Computed values

## Ir(CH2CHCHCH2)Cp adsorbed on Ir(211) precovered with 7.7 CO per nm², 1.82 nm² cell
rev-vdW-DF2 results
shortest bond from adsorbate Ir to surface Ir: 2.69 Å
shortest bond from adsorbate C to surface Ir: 2.12 Å
longest Ir-C bond length within the adsorbate: 2.26 Å
longest C-C bond length within the adsorbate: 1.47 Å